Computed values

crystal & space group & functional & formation enthalpy [eV atom⁻¹] \\
\hline
NaBeTiTe$_{3}$ & P2$_{1}$/m, #11 & r2SCAN+rVV10 & -0.75 \\
La$_{4}$GaSeS$_{2}$ & P2/m, #10 & r2SCAN+rVV10 & -1.94 \\